Simulation summary

Task: estimate the harmonic transition-state theory on rev-vdW-DF2 result for the AlH(CH3)2 + RuCl4 → AlH(CH3)2Cl + RuCl3 reaction with all species adsorbed on Al-terminated RuAl(100) (remark: this method missed its lab check on barriers).
Answer: log10(kf/s⁻¹) at 200 °C, per site at unit coverages 6.9, log10(kf/s⁻¹) at 300 °C, per site at unit coverages 7.9 and log10(kf/s⁻¹) at 400 °C, per site at unit coverages 8.6

Q: What does harmonic transition-state theory on r²SCAN+rVV10//rev-vdW-DF2 give for the reaction Al(C2H5)3* → Al(C2H5)2* + C2H5* on Al/Ni-terminated NiAl(110) precovered with 1.8 (Cp) per nm² (1.64 nm² cell) (remark: the same calculation in rev-vdW-DF2 missed its lab check on clean surfaces' barriers; only an estimate, as no saddle converged; may be too fast, as any rise to the separated fragments isn't counted)?
A: The log10 of the forward rate constant in s⁻¹ at 200 °C is 8.6, the log10 of the forward rate constant in s⁻¹ at 300 °C is 9.3, the log10 of the forward rate constant in s⁻¹ at 400 °C is 9.7 and the log10(reaction probability per collision from the gas) at 300 °C, site blocking by the layer ignored is 0.0.

Task: estimate the harmonic transition-state theory on r²SCAN+rVV10//rev-vdW-DF2 result for the elementary step cyclo[CH(O)CH2CH2CHCHCH]* → cyclo[CH(O)CH2CHCHCHCH]* + H* on the Rh(111) surface (remark: the same calculation in rev-vdW-DF2 missed its lab check on barriers; the slab's lower magnetic state isn't used).
Answer: log10 of the forward rate constant in s⁻¹ at 200 °C 9.2, log10 of the forward rate constant in s⁻¹ at 300 °C 9.8, log10 of the forward rate constant in s⁻¹ at 400 °C 10.3 and log10 of the reverse rate coefficient in s⁻¹ per surface site at 300 °C, for unit coverages of the reacting species 6.9

Task: estimate the harmonic transition-state theory on r²SCAN+rVV10//rev-vdW-DF2 result for the reaction MoHO2Cl* + H* → MoO2Cl* + H2* on Mo(110) (remark: the same calculation in rev-vdW-DF2 missed its lab check on barriers).
Answer: log10(kf/s⁻¹) at 200 °C, per site at unit coverages -0.4, log10(kf/s⁻¹) at 300 °C, per site at unit coverages 2.1, log10(kf/s⁻¹) at 400 °C, per site at unit coverages 3.8 and log10 of the reverse rate coefficient in s⁻¹ per surface site at 300 °C, for unit coverages of the reacting species 9.3